According to PBEsol on HSE06 geometries, Y-site Ti in cubic yttria (Ia$\bar{3}$, no. 206) (charge +2, spin 1/2, on the Y site with 6 O at a mean 2.28 Å, about C1 symmetry, nucleus: Y with 6 O at 2.21 to 2.40 Å, 2.25 Å from the atom with the most spin) (remark: the isotropic part lacks core polarization) has an A$_{iso}$(⁸⁹Y) of 6.72 MHz and an Y-89 axial HFCC b (A∥ = a$_{iso}$ + 2b) of 0.11 MHz.

According to hybrid DFT (HSE06), the Y–Zn complex (Y$_\text{Al}$–Zn$_\text{Al}$) in wurtzite aluminum nitride (charge 0, spin 1/2, about Cs symmetry, nucleus: Y with 5 N at 2.14 to 2.82 Å, part of the defect, 2.17 Å from the atom with the most spin) (remark: the isotropic part lacks core polarization) has an A$_{iso}$(⁸⁹Y) of -10.8 MHz and an Y-89 axial HFCC b (A∥ = a$_{iso}$ + 2b) of -9.06 MHz.

According to r²SCAN on HSE06 geometries, the Y–vacancy complex (Y$_\text{Hf}$–V$_\text{O}$) in ordered Hf$_{0.5}$Zr$_{0.5}$O$_{2}$ (Pc, no. 7) (polar orthorhombic phase, Hf and Zr in alternate (001) planes, charge 0, spin 1/2, on the O site with 2 Hf and 1 Zr at a mean 2.11 Å, about C1 symmetry, nucleus: Y with 7 O at 2.21 to 3.02 Å, part of the defect, 3.8 Å from the atom with the most spin) (remark: the isotropic part lacks core polarization) has an A$_{iso}$(⁸⁹Y) of -71.1 MHz and an Y-89 axial HFCC b (A∥ = a$_{iso}$ + 2b) of -6.57 MHz.

At the hybrid DFT (HSE06) level, the F–Y complex (F$_\text{O}$–Y$_\text{Hf}$) in m-hafnia (charge -1, spin 1/2, on the O site with 3 Hf at a mean 2.08 Å, about C1 symmetry, nucleus: Y with 6 O at 2.15 to 2.33 Å and 1 F at 2.24 Å, part of the defect, 4.22 Å from the atom with the most spin) (remark: hardly checked against measurements for such a metal; the isotropic part lacks core polarization) shows an A$_{iso}$(⁸⁹Y) of 0.05 MHz and an Y-89 axial HFCC b (A∥ = a$_{iso}$ + 2b) of 0.02 MHz.